Task: estimate the r2SCAN with HSE06 band edges result for W on Ta's site in AlTaO4 (C2/m) (in the growth that favours it most).
Answer: formation energy E_f of the defect with charge +1 for a Fermi level at the top of the valence band -3.25 eV, formation energy E_f of the defect with charge 0 for a Fermi level at the top of the valence band 0.84 eV and formation energy E_f of the defect with charge -1 for a Fermi level at the top of the valence band 6.00 eV

Task: estimate the r²SCAN result for Nb3Ga2 on AlGaAs2(001).
Answer: interfacial energy γ 1.25 J/m2

Q: What does r2SCAN with spin–orbit coupling give for electrons in SnGe3Te4 (Pmn21) (remark: The undoped crystal's own electrons and holes change the coefficient by 10 μV/K or more up to 10¹⁸ per cm³ at 600 K and up to 10¹⁹ at 900 K, and the second set's often at heavier doping and lower temperature too. Those values, of which some even have their sign reversed, hang on the gap, and on giving electrons and holes the same relaxation time. r2SCAN usually makes a gap too narrow)?
A: The Seebeck coefficient S at T = 900 K and doping concentration 1e+19 cm⁻³ is -182 uV/K.

Q: What does r2SCAN+rVV10 give for trigonal NpHgBaBr6 (P312)?
A: The principal component of the electric field gradient at the mercury site is 0.74 ×10²¹ V/m² and the (V_xx − V_yy)/V_zz at the Hg site is 0.00.

Q: What does HSE give for monoclinic Ru2Y5O12 (C2/m)?
A: The calculated minimum direct band gap is 2.25 eV.

Task: estimate the HSE06 with spin–orbit coupling result for tetragonal Ba3BN3 (P4/mmm).
Answer: intrinsic carrier concentration n_i at T = 600 K 1.8e+14 cm⁻³

Task: estimate the HSE result for a Mo-on-S antisite in 3R-MoS2 (R3m) (site 3a at 0 0 0.25).
Answer: (0/+1) thermodynamic transition level above the valence band edge 0.34 eV, (0/+1) thermodynamic transition level below the conduction band edge 0.94 eV, (-1/0) thermodynamic transition level above the valence band edge 0.70 eV and (-1/0) thermodynamic transition level below the conduction band edge 0.59 eV

Q: What does HSE06 with spin–orbit coupling give for tetragonal Pt4Ti3Sb4 (I-42m)?
A: The intrinsic electrical conductivity divided by the relaxation time at 900 K is 0.0027 ×10¹⁸ per Ω m s.